| compound | symmetry | system | theory | remark | result |
|---|---|---|---|---|---|
| zinc-blende indium(III) phosphide | - | Mo incorporated on the In sublattice (MoIn), growth conditions chosen to minimise the dopant's formation energy, chemical potentials of -0.74 eV (Mo) and 0 eV (In) referenced to the elements | r2SCAN+rVV10 with HSE06 band edges | not converged with the cell's size; not checked against measurements | formation energy with Fermi level at valence band top (charge +2) 1.99 eV |
| InGaZnO4 | P2/m | interstitial N, Ga and Zn ordered in rows, charge +2, spin 1/2, about Cs symmetry, nucleus: O with 1 N at 1.36 Å and 1 Ga at 1.95 Å, 1.36 Å from the atom with the most spin | DD-PBE0 on HSE06 geometries | - | isotropic ¹⁷O hyperfine coupling a -15.4 MHz; axial ¹⁷O hyperfine coupling b (A∥ = a + 2b) -22.1 MHz; quadrupole coupling eQVzz/h of ¹⁷O -11.4 MHz; net spin on the atom (in its Voronoi cell) 0.113 electrons |
| surface reaction SiH$_{2}$F_ads → SiHF_ads + H_ads on single-crystal Mo(110) | - | - | optB88-vdW//rev-vdW-DF2 | not checked against measurements | reaction energy (each species adsorbed separately) -0.38 eV |
| 2-atom titanium nucleus on the clean AlN(10$\bar{1}$0) surface | - | most stable structure located, not reacted with the substrate | r2SCAN+rVV10 | this method missed its lab check; a much lower form may have been missed | binding energy per atom against isolated adatoms (positive if bound) -0.12 eV; energy to detach one atom as an isolated adatom -0.24 eV; energy per atom relative to the bulk metal 1.34 eV; binding energy per atom against free atoms (positive if bound) 3.53 eV |
| breaking of the Si-N bond by H$_{2}$F$_{3}$⁻(aq) in SiN_x modeled as the cluster Si(NHSiH$_{3}$)$_{2}$F-NHSiH$_{3}$ | - | 1 M etchant, 3 more waters treated explicitly, associative channel | ωB97M-V/SMD//B3LYP-D4 | this method missed its lab check | electronic energy of the reactant complex relative to the separated reactants -36.7 kJ/mol; electronic energy of the first transition state relative to the separated reactants (Si-F forms and H transfer) -21.4 kJ/mol; electronic energy of the first intermediate relative to the separated reactants (adduct) -65.3 kJ/mol; electronic energy of the second transition state relative to the separated reactants (4 H transfers) -45.7 kJ/mol; electronic energy of the second intermediate relative to the separated reactants (adduct) -90.6 kJ/mol; electronic energy of the third intermediate relative to the separated reactants (adduct) -96.0 kJ/mol |
| a-SiO$_{2}$ with an OH site density of 4.1 sites/nm² | - | MoO2Cl2 adsorbed on a full inhibitor layer of hexamethyldisilazane (bound by SiMe3(NHSiMe3) + H* → SiC3H9* + SiC3H11N; 2.8 per nm²), less one molecule per cell,, 1.45 nm² supercell, gas pressure 10 Pa | transition-state theory on ωB97M-V//r2SCAN+rVV10 | not checked against measurements; one patch of a glass that a learned potential made; the slab has a lower form; with estimated vibrations | log10 of the equilibrium fractional coverage by the intact molecule, ignoring reactions (400 °C) -9.2 |
| R3m InGaZnO$_{4}$ with Si substituted for 6.25% of the Ga atoms (7.7×10²⁰ cm⁻³) | - | crystalline, separate Ga and Zn layers, periodic dopants (q = 0), undoped r2SCAN cell, w/o SOC | TASK on r2SCAN geometries | the same calculation in HSE06 missed its lab check | calculated change in the band gap (undoped host with as many electrons in jellium) -0.023 eV; rise of the absorption edge (undoped host with as many electrons in jellium) 0.906 eV; optical effective mass (undoped host with as many electrons in jellium) 0.399 m_e; unscreened plasma energy (undoped host with as many electrons in jellium) 1.63 eV |
| polar o-phase HfO$_{2}$ with Si replacing 12.5% of the cations plane by plane, in adjacent cation planes normal to its a axis | - | polar–spacer layer exchange pathway, uniform ferroelectric switching in a Hf$_{28}$Si$_{4}$O$_{64}$ supercell at zero stress | r2SCAN+rVV10 | this method missed its lab check; real films switch at far lower fields | intrinsic coercive field from the path's steepest slope (forward) 13.8 MV/cm; intrinsic coercive field from the path's steepest slope (backward) 16.4 MV/cm |
| Cl-atom loss on electron ionization of gaseous CF$_{2}$ClBr (products: CF$_{2}$Br⁺ + Cl + 2 e⁻) | - | - | PBE0-D3(BJ)//ωB97X-D3(BJ) | - | thermochemical threshold energy at 0 K 11.75 eV |
| Kr–Sn pair (neutral atoms, isolated) | - | lowest state found, positive when the dipole vector (− to +) points toward Sn | scalar-relativistic r2SCAN | - | dipole moment (0.7 Å apart) -4.44 D; dipole moment (0.8 Å apart) -3.93 D; dipole moment (0.9 Å apart) -3.74 D; dipole moment (1 Å apart) -3.89 D; dipole moment (1.1 Å apart) -4.20 D; dipole moment (1.2 Å apart) -4.54 D |
| antiparallel bilayer of boron phosphide on MoS2 in AbA Cb stacking | - | bottom-up stacking notation, uppercase anions, strained into a commensurate 1×1 cell | DFT (LDA) | not checked against measurements | valence band maximum relative to the vacuum above -5.333 eV; conduction band minimum relative to the vacuum above -4.538 eV |
| gaseous Co(O)H2 | - | name: dihydridooxocobalt | ωB97M-V without VV10//ωB97X-D3(BJ) | not checked against measurements; a species has a lower, rearranged form | mean static electronic polarizability 5.34 Å³ |
| CH$_{3}$CN(ads) → CH$_{2}$CN(ads) + H(ads) on TiN(100) with mixed N/Ti termination | - | - | optB88-vdW//rev-vdW-DF2 | not checked against measurements | reaction energy (each species adsorbed separately) -0.03 eV |
| high-Σ asymmetric grain boundary in fcc Cu (Σ75, 52.2°, planes (3 $\bar{4}$ 0)/(2 $\bar{1}$1 10)) with interstitial F | - | site 9 of 62, sorted from most to least stable with an ML potential, 1.04 solute atoms nm⁻² | DFT (r2SCAN) | - | shortest F-Cu distance 2.07 Å; Bader charge of the F solute -0.77 e; Voronoi volume of the F solute 11.0 Å³ |
| H$_{2}$O$_{2}$ adsorbed on the bare (111) facet of Ir | - | coverage 0.98 per nm², reacted: split into OH2 (on Ir) and O (on Ir), 1 O-O and 1 O-H bonds opened and 1 O-H bond formed | RPBE | the same calculation in r2SCAN+rVV10 missed its lab check; other products may be lower | reactive adsorption energy from the gas (negative if exothermic) -2.54 eV |
| the first transition state in the aqueous cleavage of the Si-O bond of Si(CH3)3-OSi(OH)3 (a cluster model of a silylated oxide or low-k film) by H2O2 (keeping its O-O bond) | - | 3 further explicit waters, etchant at 1 mol/L, associative path; at this point: Si-O forms and 2 H transfers | B3LYP-D4/C-PCM | - | Si-O distance (bond to the leaving group) 1.871 Å; magnitude of the imaginary frequency 206 cm-1; Si-O distance (forming bond) 1.981 Å; angle between the forming bond and the bond to the leaving group 169 degrees |